DFT results

| Crystal | Symmetry | System | Method | Remark | Result |
|---|---|---|---|---|---|
| amorphous InGaZnO4 slab bearing 6.9 OH per square nanometer of surface | - | band of the rock of CH3 bonded to C (mixed with the C-C stretch of CH3 bonded to C; the 3rd highest in wavenumber of 3 such; 2 modes per cell) at the reacting site before the step O-SiH2(NHtBu)* + H2O → O-SiH2(OH)* + tBuNH2 (earlier: SiH2(NHtBu)2 binds at O-H and loses NHtBu as tBuNH2), 1.2 nm² cell | GGA-PBEsol | such values missed their lab check in r2SCAN+rVV10; one small patch, and a learned potential made the glass | harmonic wavenumber (intensity-weighted mean) 906 cm-1 |
| hafnium oxide HfO2 | Pca21, #29 | carbon–vacancy complex (C_O–Va_O), charge -4, at a 3-fold site of O, C1 symmetry, local vibrational mode: the only one, mainly a stretch of Hf-C | r²SCAN | its lab check passed, but had no case like this | harmonic wavenumber 844 cm-1; harmonic wavenumber (¹³C in place of ¹²C at the defect's C) 817 cm-1 |
| α-quartz SiO2(0001) with 9.7 geminal silanols per nm² | - | band of the antisymmetric Si-O stretch of OH bonded to Si (mixed with the bend of OH bonded to Si; 2 modes per cell) at the reacting site before the step O-H* + HfCl4 → O-HfCl3* + HCl, 1.4 nm² cell | rev-vdW-DF2 | such values missed their lab check in r2SCAN+rVV10 | harmonic wavenumber (intensity-weighted mean) 934 cm-1 |
| pristine Si(001)(2×1) | - | band of the antisymmetric Ge-H stretch of GeH2 bonded to Ge (one mode per cell) at the reacting site after the step Ge2H6(g) → Ge2H5* + H* (at neighbouring atoms of two dimers in one row (bare Si and bare Ge)), 2.4 nm² cell | GGA-PBEsol | the product may have lower forms | harmonic wavenumber 2109 cm-1 |
| pristine Rh(111) slab | - | band of the skeletal bend at B bonded to two F and two Rh (mixed with the antisymmetric Rh-B stretch of B bonded to two F and two Rh; the lower in wavenumber of 2 such; one mode per cell) at the reacting site before the step F* + BF2* → BF3 (earlier: BF3 dissociates at its bond to F), 1.0 nm² cell | r2SCAN+rVV10 | such values missed their lab check in r2SCAN+rVV10 | harmonic wavenumber 320 cm-1 |
| pristine Ir(111) slab | - | band of the umbrella of CH3 bonded to N (mixed with the antisymmetric deformation of CH3 bonded to Si; 2 modes per cell) at the reacting site after the step SiMe3* → SiMe2* + Me* (earlier: SiMe3(NMe2) dissociates at its bond to NMe2), 1.0 nm² cell | rev-vdW-DF2 | such values missed their lab check in r2SCAN+rVV10; the product may have lower forms | harmonic wavenumber (intensity-weighted mean) 1397 cm-1 |
| pristine Ru(0001) slab | - | band of the C-C stretch of CH3 bonded to C (mixed with the rock of CH3 bonded to C; the higher in wavenumber of 2 such; one mode per cell) at the reacting site after the step AlMe2(OiPr) → AlMe(OiPr)* + Me*, 1.0 nm² cell | r2SCAN+rVV10 | such values missed their lab check in r2SCAN+rVV10; the product may have lower forms | harmonic wavenumber 1144 cm-1; harmonic wavenumber with D in place of H 907 cm-1 |
| cubic Y2O3 | Ia-3, #206 | nitrogen–vacancy complex (N_O–Va_O), charge -1, C1 symmetry, local vibrational mode: the only one | PBEsol at r2SCAN's lattice | its lab check passed, but had no case like this; may lie within the host's longitudinal optical band | harmonic wavenumber 602 cm-1 |